CaLa2Te4 [I-42d]; r²SCAN; density: 6.02 g cm⁻³; decomposition energy ΔEd (compound minus competing phases): 29 meV per atom; cohesive energy per atom: 4.59 eV atom⁻¹
Li2CaPaF8 [I-4]; r²SCAN+rVV10; density: 4.88 g cm⁻³; decomposition energy ΔEd (compound minus competing phases): -7 meV per atom; cohesive energy per atom: 5.50 eV atom⁻¹